DFT results

[r²SCAN+rVV10] (101) surface of α-cristobalite SiO2 with 4.9 Q³ silanols/nm², band of the bend of OH bonded to Hf (the lower in wavenumber of 2 such; one mode per cell) at the reacting site after the step O-Hf(NEtMe)(OH)2* + H2O → O-Hf(OH)3* + HNEtMe (earlier: Hf(NEtMe)4 binds at O-H and loses NEtMe as HNEtMe, then H2O replaces the grafted group's NEtMe with OH, releasing HNEtMe (twice)), A_cell = 1.6 nm² (remark: such values missed their lab check in r2SCAN+rVV10; the product may have lower forms; less sure, as it couples to atoms that were held): harmonic frequency ω = 627 cm^-1, harmonic vibrational frequency upon H-to-D isotopic substitution = 461 cm^-1